DFT-r2SCAN gives Au6RhSr12 [R-3] a plasma frequency of 1.94 eV, a rms Fermi velocity of 3.35 ×10⁵ m/s, a resistivity times mean free path of 46.1 ×10⁻¹⁶ Ω m², a lowest plasma frequency of 1.80 eV, a highest plasma frequency of 2.19 eV and a resistivity times mean free path along best axis of 37.0 ×10⁻¹⁶ Ω m².
r²SCAN+U predicts that CrYGeO5 [Pbam] has an elastic constant (C44) of 72.8 GPa, an elastic constant (C55) of 105 GPa and an elastic constant (C66) of 108 GPa.
DFT-r2SCAN gives Li2TbSbSe4 [P2/m] a nearest neighbours (Li–Se) of 2.83 Å, a nearest neighbours (Sb–Se) of 2.86 Å and a nearest neighbours (Tb–Se) of 2.87 Å.
r²SCAN+rVV10 predicts that RhLa2Te [R-3m] has an electrons per atom (filled shells, Te 5s) of 1.6, a band centre from the Fermi level (filled shells, Te 5s) of -11.44 eV, an electrons per atom (filled shells, Te 5p) of 4.4 and a band centre from the Fermi level (filled shells, Te 5p) of -3.14 eV.
r²SCAN+U gives NaMnAlF6 [P-31c] an electron effective mass of 0.59 m_e.
DFT-r2SCAN gives Mn9Ti2Sc [R-3m] a quadrupole coupling size (Ti) of 11.2 MHz and a highest NQR line (Ti) of 2.40 MHz.
r²SCAN+rVV10 gives PdCsS [C2/m] a permittivity at 633 nm (ε1) of 3.6 and a permittivity at 633 nm (ε2) of 0.47.
r²SCAN+rVV10 predicts that Pu2PaRb2S6 [C2/m] has a mean Bader charge (Rb) of 0.82 e, a mean Bader charge (Pa) of 2.24 e, a mean Bader charge (Pu) of 1.82 e and a mean Bader charge (S) of -1.26 e.
DFT-r2SCAN gives Au3AsS3 [R3c] an elastic constant (C11) of 49.1 GPa, an elastic constant (C12) of 26.4 GPa, an elastic constant (C13) of 29.9 GPa, an elastic constant (C33) of 44.7 GPa, an elastic constant (C44) of 14.1 GPa and an elastic constant (C14) of 2.0 GPa.
DFT-r2SCAN gives CaLiP [Pnma] a r2SCAN gap without the coupling of 1.66 eV.
r²SCAN+rVV10 gives Rb6O2BrCl [Cmmm] a distance to the next valence band of 0.00 eV.
DFT-r2SCAN gives Pt3FeV2 [Cmmm] an electrons per atom (filled shells, V 3d) of 3.8, a band centre from the Fermi level (filled shells, V 3d) of -1.91 eV, an electrons per atom (filled shells, Fe 3d) of 6.5, a band centre from the Fermi level (filled shells, Fe 3d) of -3.46 eV, an electrons per atom (filled shells, Pt 5d) of 8.9 and a band centre from the Fermi level (filled shells, Pt 5d) of -4.12 eV.
DFT-r2SCAN gives Zr4CaS8 [R-3m] a states at the Fermi level per eV per atom of its element (Ca 3d) of 0.15, a states at the Fermi level per eV per atom of its element (Zr 4d) of 0.87 and a states at the Fermi level per eV per atom of its element (S 3p) of 0.10.
DFT-r2SCAN predicts that Pt2Ca3Sb3 [Cmcm] has a mean interband ε2 from 800 to 2500 nm of 14.
DFT-r2SCAN gives MgSr3Ge2 [Ibam] an electron mass (along c) of 0.29 m_e, an electron mass (along a) of 0.41 m_e and an electron mass (along b) of 0.52 m_e.
DFT-r2SCAN predicts that ZnAu2Sc3 [P4/mmm] has a mean Bader basin volume (Sc) of 11.4 Å³, a mean Bader basin volume (Au) of 28.1 Å³ and a mean Bader basin volume (Zn) of 23.8 Å³.
DFT-HSE06 predicts that hexagonal gadolinium hydroxide has a theoretical least direct gap of 5.45 eV.
r²SCAN+U predicts that manganese antimonate [P4_2/mnm] has an electrons per atom (filled shells, Mn 3d) of 5.1, a band centre from the valence band top (filled shells, Mn 3d) of -2.25 eV, an electrons per atom (filled shells, Sb 5s) of 0.7, a band centre from the valence band top (filled shells, Sb 5s) of -10.02 eV, an electrons per atom (filled shells, Sb 5p) of 1.1 and a band centre from the valence band top (filled shells, Sb 5p) of -6.55 eV.
DFT-r2SCAN predicts that Al4RhLaSi2 [P4/mmm] has an electrons per atom (filled shells, La 5d) of 2.2, a band centre from the Fermi level (filled shells, La 5d) of -3.19 eV, an electrons per atom (filled shells, La 4f) of 0.2, a band centre from the Fermi level (filled shells, La 4f) of -1.45 eV, an electrons per atom (filled shells, Rh 4d) of 8.5 and a band centre from the Fermi level (filled shells, Rh 4d) of -3.42 eV.
DFT-r2SCAN predicts that ZnNi6Fe5 [Immm] has a magnetisation of 1.58 T and a spin polarisation at Fermi level of -55 %.
DFT-r2SCAN predicts that Fe2Sc2Ge2C [C2/m] has a field gradient Vzz (Ge) of 6.31 ×10²¹ V/m², a field gradient's asymmetry (Ge) of 0.27, a quadrupole coupling size (Ge) of 29.9 MHz, a highest NQR line (Ge) of 4.96 MHz, a field gradient Vzz (C) of -1.91 ×10²¹ V/m² and a field gradient's asymmetry (C) of 0.43.
r²SCAN+rVV10 gives Al2MgTe4 [P-42m] a distance to the next valence band of 0.00 eV.
DFT-HSE06 gives Zn2Sn2As3P [C2] a theoretical band gap of 0.97 eV.
DFT-r2SCAN gives GaYSrS4 [P2_1/m] a mean Bader charge (Sr) of 1.59 e, a mean Bader charge (Y) of 2.06 e, a mean Bader charge (Ga) of 1.28 e and a mean Bader charge (S) of -1.23 e.
r²SCAN+U gives CsNa2Fe3P4O14Cl [C2/c] an electron density of states mass of 17 m_e, an effective density of conduction states at 300 K of 1.8e+21 per cm³, a distance to the next conduction band of its spin of 0.00 eV, a hole density of states mass of 23 m_e, an effective density of valence states at 300 K of 2.8e+21 per cm³ and a distance to the next valence band of its spin of 0.00 eV.
DFT-HSE06 predicts that CaSrTl2Br6 [R3] has a theoretical band gap of 5.00 eV.
r²SCAN+rVV10 gives PuCeH2I4 [P-6m2] a magnetic moment of 0.00 μB/atom.
DFT-r2SCAN predicts that W2Rh5Pt [Amm2] has a nearest neighbours (W–Rh) of 2.68 Å, a nearest neighbours (Rh–Rh) of 2.69 Å and a nearest neighbours (W–Pt) of 2.71 Å.
r²SCAN+rVV10 predicts that PuSrBr6 [R-3] has an effective density of valence states at 300 K of 9.9e+19 per cm³, a distance to the next valence band of its spin of 0.09 eV and a distance to the valence top of the other spin of 0.37 eV.
r²SCAN+rVV10 predicts that C6H6AgClO4 [Cmcm] has an energy above hull of 669 meV/atom, a cohesive energy of 4.29 eV/atom and a density of 2.68 g/cm³.
DFT-r2SCAN predicts that AgSmAs2 [P4/nmm] has a states at the Fermi level of 0.20 per eV per atom.
DFT-r2SCAN predicts that MgBi3Ba4O12 [Im-3m] has an interband ε2 (0.5 eV) of 0.02, an interband ε2 (0.75 eV) of 0.44, an interband ε2 (1 eV) of 0.35, an interband ε2 (1.25 eV) of 0.11, an interband ε2 (1.5 eV) of 0.05 and an interband ε2 (2 eV) of 0.60.